First-principles data

The point defect Co<sub>Ir</sub> in Ti<sub>6</sub>IrPd (Pm-3, #200) (1 in 4) was studied in optB88-vdW (remark: doubtful: it includes the strain energy of another functional's geometry), where its substitution energy equals 1.80 eV. Within PET-OMAD-S (machine-learned potential), the point defect Mg<sub>Ca</sub> (next to 6 Ca and 8 Pd) in Ca<sub>3</sub>LaPd<sub>4</sub> (P4/mmm, #123) (1 in 12) is found to have a substitution energy of 0.12 eV. The point defect Hg<sub>Au</sub> in AuCuIn<sub>2</sub>Te<sub>4</sub> (I-42m, #121) (1 in 5) was studied in mBEEF (remark: doubtful: it includes the strain energy of another functional's geometry), where its substitution energy equals 0.29 eV. Within DFT-r2SCAN, Mg substituting for Al in Ta2AlC MAX phase (P63/mmc) (1 in 8) is found to have a substitution energy of 0.89 eV.